DFT results

We ran rev-vdW-DF2//r2SCAN+rVV10 on dimethylbis(methylcyclopentadienyl)hafnium adsorbed on a full inhibitor layer of bis(dimethylamino)dimethylsilane (bound by SiMe2(NMe2)2 → SiC4H12N* + C2H6N*; 1.3 per nm²), less one molecule per cell, on W(110) (clean surface) (1.48 nm² cell) (remark: not checked against measurements; the inhibitors move aside, over an unknown barrier) and found that its energy change on adsorption of the intact molecule (negative if bound) is -1.51 eV.

We ran optB88-vdW//r2SCAN+rVV10 on H2 adsorbed on amorphous HfO2 with 6.7 OH per nm², carrying the product of O-H* + Ru(PhEt)(Et-chd) → O-Ru(PhEt)(Et-chd·H)* (1.19 nm² cell) (remark: not checked against measurements; one patch of a glass that a learned potential made; the precursor's own reaction is doubtful) and found that its energy change on adsorption of the intact molecule (negative if bound) is -0.20 eV.